{"formula": "BaCu2SnSe4", "sg": "#40", "xc": "an optimally tuned hybrid (PBE-based)", "short-range HFX fraction αSR (tuned) [%]": 31.9, "spread of the Wannier function used for tuning [Å²]": 2.67}
{"formula": "TiSn4O10", "sg": "#2", "xc": "an optimally tuned hybrid (PBE-based)", "short-range HFX fraction αSR (tuned) [%]": 24.1, "spread of the Wannier function used for tuning [Å²]": 0.93}